SnSbAs2 (Cm) by r2SCAN+rVV10 → ΔE_f 0.0 eV per atom